With HSE06, we obtain for interstitial ruthenium in silicon (Δμi = 0 for all elements, relative to the elemental phases) (remark: a lower state may be missing; a hybrid suits this metal reservoir poorly; not checked against measurements) a defect formation energy at mid-gap of 1.33 eV, a q minimizing the formation energy E_f(q) at EF = Eg/2 above the VBM of 0.00 e, a formation energy at the VBM for charge state +1 of 1.20 eV, a formation energy at the VBM for charge state 0 of 1.33 eV and a formation energy at the VBM for charge state -1 of 2.41 eV.